a 2-atom Al cluster on α-cristobalite SiO2(101) with 4.9 single silanols per nm², unreacted with the surface by PBEsol (remark: the same calculation in r2SCAN+rVV10 missed its lab check) => energy of the heaped or upright form less the flat-lying form -0.01 eV
monolayer WSe2 with an adsorbed Ni_6 cluster, without surface reaction by r2SCAN+rVV10 (remark: this method missed its lab check; the flat form isn't level) => energy of the heaped or upright form less the flat-lying form -1.36 eV
monolayer MoS2 with an adsorbed Mn_2 cluster, without surface reaction by HSE06+D3(BJ)//r2SCAN+rVV10 (remark: the same calculation in r2SCAN+rVV10 missed its lab check; rests on an intact structure that is metastable against reacting with the surface) => energy of the heaped or upright form less the flat-lying form 0.74 eV
a 6-atom Sb cluster on TiN(111), with a full layer of NH in the places of the next N, unreacted with the surface by PBEsol (remark: the same calculation in r2SCAN+rVV10 missed its lab check; the flat form may be barely stable, or a saddle; an idealized termination; the flat form isn't level) => energy of the heaped or upright form less the flat-lying form -1.64 eV
monolayer WS2 with an adsorbed Al_4 cluster, without surface reaction by PBEsol (remark: the same calculation in r2SCAN+rVV10 missed its lab check) => energy of the heaped or upright form less the flat-lying form 0.66 eV
cluster of 5 Mn atoms on W(110), without surface reaction by PBEsol (remark: the same calculation in r2SCAN+rVV10 missed its lab check) => energy of the heaped or upright form less the flat-lying form 1.17 eV
a 4-atom Co cluster on Ru(0001), with a quarter layer of O in hcp hollows (2×2), unreacted with the surface by RPBE (remark: the same calculation in r2SCAN+rVV10 missed its lab check; a larger cell may hold a lower, longer shape; rests on an intact structure that is metastable against reacting with the surface) => energy of the heaped or upright form less the flat-lying form 0.36 eV
a 3-atom Mo cluster on fluorinated α-Al2O3(0001), with 15.3 bridging F per nm², unreacted with the surface by PBEsol (remark: the same calculation in r2SCAN+rVV10 missed its lab check; the flat form isn't level) => energy of the heaped or upright form less the flat-lying form 0.02 eV
a 5-atom Ni cluster on graphene, unreacted with the surface by PBEsol (remark: the same calculation in r2SCAN+rVV10 missed its lab check) => energy of the heaped or upright form less the flat-lying form -0.93 eV
cluster of 6 Cu atoms on Si(100)-(2×1) whose dimers each bear one OH group and one H atom, with the OH groups confined to one side of the row, without surface reaction by r2SCAN+rVV10 (remark: this method missed its lab check; an atom lies within the surface; rests on an intact structure that is metastable against reacting with the surface; the flat form isn't level) => energy of the heaped or upright form less the flat-lying form -0.13 eV
cluster of 3 Pt atoms on Ag(111), without surface reaction by r2SCAN+rVV10 (remark: this method missed its lab check) => energy of the heaped or upright form less the flat-lying form 1.38 eV
a 6-atom Pt cluster on bare β-Si3N4(0001), unreacted with the surface by rev-vdW-DF2 (remark: the same calculation in r2SCAN+rVV10 missed its lab check; the surface is metastable, as it has a lower form; the flat form isn't level) => energy of the heaped or upright form less the flat-lying form 1.15 eV
a 4-atom Ta cluster on bare θ-TaN(0001), ending in Ta, unreacted with the surface by r2SCAN+rVV10 (remark: this method missed its lab check; the program warned about an electronic state; the slab's magnetism may be an artefact) => energy of the heaped or upright form less the flat-lying form 1.71 eV
clean TaC(100) surface with an adsorbed Mo_6 cluster, without surface reaction by r2SCAN+rVV10 (remark: this method missed its lab check; a larger cell may hold a lower, longer shape; the program warned about an electronic state) => energy of the heaped or upright form less the flat-lying form 1.01 eV
indium cluster (n = 3) on a bare monoclinic-phase HfO2(-111) substrate, without surface reaction by PBEsol (remark: the same calculation in r2SCAN+rVV10 missed its lab check; the heaped form may be barely stable, or a saddle) => energy of the heaped or upright form less the flat-lying form 0.55 eV
clean AlN(10-10) surface with an adsorbed Mn_6 cluster, without surface reaction by r2SCAN+rVV10 (remark: this method missed its lab check; a larger cell may hold a lower, longer shape) => energy of the heaped or upright form less the flat-lying form -0.22 eV